Computed values

[DFT (PBEsol)] ordered Sn0.5Si2.5N4 (I-4): min. optical phonon freq. at Γ (imag. as negative) = 146.0 cm^-1, mean electronic dielectric constant ε∞ = 5.072, isotropically averaged refractive index n(λ → ∞) = 2.252, ne − no = 0.002
[r2SCAN+D3(BJ)] C16H20S2 (P-1), at 1 GPa: min. optical phonon freq. at Γ (imag. as negative) = 57.77 cm^-1
[PET-OMat-S (machine-learned potential)] FeNi9Zn2 (P4/mmm): min. optical phonon freq. at Γ (imag. as negative) = 101.7 cm^-1
[DFT (PBEsol)] MoCr4Zn (F-43m): min. optical phonon freq. at Γ (imag. as negative) = 178.0 cm^-1